Calculated properties

[HSE06] orthorhombic PbZrO3, Mo on the Zr site (MoZr) (remark: less sure for a partly filled d or f shell; the host's gap is unsure): (2+/+) defect level above the top of the valence band = 2.02 eV, (2+/+) defect level below the bottom of the conduction band = 1.90 eV
[r2SCAN] InGaZnO4 in P2/m, Zn on Ga's site next to a vacancy of Ga, with its cations ordered, net spin 4 μB at charge +2 and 3 μB at charge +1 (remark: the same atoms are lower as another defect; one charge would lose its carrier to a band; depends on the cell's size; this method missed its lab check): (2+/+) defect level above the top of the valence band = -0.30 eV, (2+/+) defect level below the bottom of the conduction band = 2.09 eV
[HSE06] diamond cubic Si in Fd-3m, S-vacancy complex (VSi–SSi), minimum-energy configuration at every charge state (remark: the spin is unsure): (+/0) defect level above the top of the valence band = 0.57 eV, ∂(ε(+1/0) − E_VBM)/∂P = -48 meV/GPa, pressure coefficient of the depth of the (+1/0) charge transition level below the conduction band edge = 30 meV/GPa
[DD-r²SCAN] cubic Sc2O3, vacancy–Mg complex (VO–MgSc), minimum-energy configuration at every charge state (remark: not checked against measurements): (0/-) defect level above the top of the valence band = 5.28 eV, ∂(ε(0/-1) − E_VBM)/∂P = 5 meV/GPa, pressure coefficient of the depth of the (0/-1) charge transition level below the conduction band edge = 3 meV/GPa
[HSE06] cubic BN, C on the B site (CB), total magnetic moment 1 μB for q = 0 and 0 μB for q = -1 (remark: one charge is never the lowest (negative U)): (0/-) defect level above the top of the valence band = 5.02 eV, (0/-) defect level below the bottom of the conduction band = 0.77 eV
[DD-r²SCAN] MgO in Fm-3m, interstitial H, net spin 1 μB at charge 0 and 0 μB at charge -1 (remark: one charge is never the lowest (negative U)): (0/-) defect level above the top of the valence band = 5.27 eV, (0/-) defect level below the bottom of the conduction band = 3.35 eV
[G0W0@r²SCAN + r²SCAN+rVV10 relaxation energies] Mg3CdTe4 in P-43m, Er on the Mg site (ErMg), chemically ordered alloy (remark: the carriers may be the host's own; spin-orbit coupling matters here, and is left out; the host's gap may be too narrow; not converged with the cell's size; not checked against measurements; 4f levels left out): (+/-) defect level above the top of the valence band = 2.86 eV
[HSE06] InAl3P4 in P-43m, interstitial Pt, an ordered alloy (remark: a lower state may be missing; spin-orbit coupling matters here, and is left out; less sure for a partly filled d or f shell; a charge may not be stable; the host's gap may be too narrow; this method missed its lab check): (2+/+) defect level above the top of the valence band = 0.08 eV, (2+/+) defect level below the bottom of the conduction band = 2.32 eV
[rev-vdW-DF2] Zr_S point defect in suspended monolayer 2H-WS2 (remark: such values missed their lab check): (+/0) defect level above the top of the valence band = 0.05 eV, (+/0) defect level below the bottom of the conduction band = 1.81 eV, vacuum-aligned ε(+1/0) = -5.88 eV, (0/-) defect level above the top of the valence band = 2.21 eV, (0/-) defect level below the bottom of the conduction band = -0.34 eV, vacuum-aligned ε(0/-1) = -3.72 eV
[HSE06] wurtzite AlN in P6_3mc, O interstitial defect (O_i), spin state with total moment 1 μB for defect charge -1 and 0 μB for defect charge -2, metastable form of the defect at charge -1 (remark: one charge is never the lowest (negative U)): (-/2-) defect level above the top of the valence band = 2.37 eV, (-/2-) defect level below the bottom of the conduction band = 3.22 eV
[DD-RSH-CAM] In3AlAs4 in P-43m, Au on In's site, an ordered alloy (remark: spin-orbit coupling matters here, and is left out; less sure for a partly filled d or f shell): (0/-) defect level above the top of the valence band = 0.58 eV, (0/-) defect level below the bottom of the conduction band = 0.57 eV
[r²SCAN with HSE06 band edges] luzonite-type Ga3AlAs4, Mn on the Ga site (MnGa), chemically ordered alloy (remark: not converged with the cell's size; less sure for a partly filled d or f shell; this method missed its lab check): (0/-) defect level above the top of the valence band = 0.20 eV, (0/-) defect level below the bottom of the conduction band = 1.47 eV
[r2SCAN] zinc-blende CdTe, H–vacancy complex (H_i–Vac_Te), minimum-energy configuration at every charge state (remark: the pair may not be bound; one charge would lose its carrier to a band; not checked against measurements): (3+/+) defect level above the top of the valence band = -0.25 eV, ∂(ε(+3/+1) − E_VBM)/∂P = -194 meV/GPa, pressure coefficient of the depth of the (+3/+1) charge transition level below the conduction band edge = 274 meV/GPa
[G0W0@r²SCAN + r²SCAN relaxation energies] YAl3N4 in Cm, Au on the Y site (AuY), chemically ordered alloy (remark: spin-orbit coupling matters here, and is left out; less sure for a partly filled d or f shell; the carriers may be the host's own; a charge may not be stable; the host's gap may be too narrow; not converged with the cell's size; not checked against measurements): (2+/+) defect level above the top of the valence band = 1.01 eV
[G0W0@r²SCAN + r²SCAN relaxation energies] Ta3N5 in Cmcm, interstitial Au (remark: a lower state may be missing; spin-orbit coupling matters here, and is left out; less sure for a partly filled d or f shell; not converged with the cell's size; not checked against measurements): (3+/+) defect level above the top of the valence band = 0.42 eV
[HSE06 on r²SCAN geometries] single Sn interstitial in amorphous SiO2 containing one OH group for every six Si atoms, average of the lowest-energy sites of the cells (remark: not checked against measurements; the glass is a bond-switching model): (2+/0) defect level above the top of the valence band = 3.57 eV